We ran rev-vdW-DF2 on a sheet of CuSnO2 [P4mm] (3 layers) (remark: doubtful) and found that its E$_{vac}$ − E$_F$ is 5.08 eV.
When the (100) tetragonal TaMoN surface [P4/nmm, #129] (7.7 Å film) is calculated with optB88-vdW, the E$_{vac}$ − E$_F$ is 4.26 eV.
When the (001) rocksalt YAs surface (23.0 Å film) is calculated with DFT-r2SCAN, the E$_{vac}$ − E$_F$ is 4.04 eV.
We ran DFT-PBEsol on the (001) surface of W2MoSi6 [C222] (6.6 Å film) and found that its E$_{vac}$ − E$_F$ is 4.35 eV.
When an ultrathin sheet of ordered W$_{0.5}$Mo$_{0.5}$Te$_{0.75}$Se$_{1.25}$ is calculated with DFT-PBEsol (remark: doubtful), the E$_{vac}$ − E$_F$ is 4.83 eV.
When the (010) surface of HfVSi4 [Amm2] (5.4 Å film) is calculated with DFT-r2SCAN, the E$_{vac}$ − E$_F$ is 4.63 eV.
Experiment gives VO2 (P21/c) a work function of 4.81 eV. When the (100) surface plane of VO$_2$(R) (6.9 Å film) is calculated with vdW-DF-cx, the E$_{vac}$ − E$_F$ is 5.73 eV.
Experiment gives CuO (tenorite, C2/c) a work function of 5.3 eV. When the (101) surface of CuO [P42/mmc] (7.7 Å film) is calculated with DFT-PBE, the E$_{vac}$ − E$_F$ is 5.39 eV.